Simulation summary

Formula & Case & Functional & Remark & Result \\
\hline
the reaction C2H2* → CHC* + H* on Mo(321) & - & r²SCAN+rVV10//rev-vdW-DF2 & not checked against measurements & ΔE$_{rxn}$ (species adsorbed separately) -0.37 eV \\
Ru(0001) with a terrace F density of 8.9 per nm² & etch step *RuO + *F → RuOF(g) (the Ru is an adatom, and takes F from the terrace), 1.01 nm² supercell & RPBE//r²SCAN+rVV10 & not checked against measurements; a structure isn't fully relaxed; its electronic state is in doubt; the initial surface has a lower form & reaction energy with the products still adsorbed -1.64 eV \\
amorphous SiO2 with 4.1 OH per nm², carrying the product of O-H* + Mo(PhEt)2 → O-Mo(PhEt)(PhEt·H)* & reaction Mo(PhEt)(PhEt·H)* + H2 → MoH(PhEt)* + PhEt·H2, surface cell area 1.45 nm² & r²SCAN+rVV10 & not checked against measurements; one patch of a glass that a learned potential made; the precursor's own reaction is doubtful; the slab has a lower form & E(adsorbed products) − E(separated reactants) 0.46 eV; reaction energy between isolated reactants and isolated products 1.78 eV; product desorption energy 1.32 eV \\
amorphous Al$_2$O$_3$ with a surface F coverage of 7.2 nm⁻² & etch step *AlF + HF(g) → *AlF-F + H (on 1 O) (HF splitting its H-F bond), at a site with one Al that starts bonded to F at 1.78, O at 1.80, O at 1.88, O at 1.88 and O at 1.88 Å, 1.11 nm² cell & rev-vdW-DF2//r²SCAN+rVV10 & not checked against measurements; a surface atom is also pulled from its site; one patch of a glass that a learned potential made; one site of one small amorphous model; the surface is metastable, as it has a lower form & E(product) − E(separated reactants) -1.35 eV \\
elementary step CH$_3$CH(CH$_3$)O* + NH$_3$* → CH$_3$CH(CH$_3$)OH* + NH$_2$* on N/Ti-terminated TiN(100) & - & r²SCAN+rVV10//rev-vdW-DF2 & not checked against measurements & ΔE$_{rxn}$ (species adsorbed separately) 1.02 eV \\
NH(a) → H(a) + N(a) dissociation step on the Ir(211) facet & - & optB88-vdW//rev-vdW-DF2 & not checked against measurements & ΔE$_{rxn}$ (species adsorbed separately) -0.11 eV \\